Calculated properties

formula & symmetry & case & theory & result \\
\hline
Zr$_{6}$FeGa$_{2}$ & P$\bar{6}$2m, hexagonal & (0001) face, top layer half a layer of Zr$_{3}$Fe, then Zr$_{3}$Ga$_{2}$ & r2SCAN & local magnetic moment of the topmost Fe atoms 2.38 μB \\
CrTa$_{2}$Se$_{6}$ & C2/m, monoclinic & (4 0 $\bar{1}$) face, top layer Se, then Ta & r2SCAN+rVV10 & local magnetic moment of the topmost Cr atoms 2.73 μB \\
Gd$_{4}$GeO$_{8}$ & Pnma, orthorhombic & (1 0 0) face, top layer 2 O, then Gd and Ge & r2SCAN & local magnetic moment of the topmost Gd atoms 6.77 μB \\
Sr$_{2}$MnZrS$_{5}$ & Cmc2$_{1}$, orthorhombic & (1 3 0) face, top layer 2 S, then S & r2SCAN & local magnetic moment of the topmost Mn atoms 4.01 μB \\
Cr$_{3}$Al$_{4}$ & I4/mmm, tetragonal & (1 0 3) face, top layer half a layer of Cr, then Cr and Al & r2SCAN & local magnetic moment of the topmost Cr atoms 3.71 μB \\
CaScIrO$_{6}$ & P$\bar{3}$1c, trigonal & (10$\bar{1}$0) face, top layer Sc (out of ScIrO$_{2}$), then 2 O, IrO$_{2}$ (out of ScIrO$_{2}$) and 2 O & r2SCAN & local magnetic moment of the topmost Ir atoms 1.00 μB \\
Gd$_{3}$CuSiS$_{7}$ & P6$_{3}$, hexagonal & (11$\bar{2}$0) face, top layer Gd, then GdS & r2SCAN & local magnetic moment of the topmost Gd atoms 6.94 μB \\
A15 V3Pd & Pm-3n & (100) surface, ending in half a plane of V over V2Pd & r2SCAN & local magnetic moment of the topmost V atoms 0.00 μB \\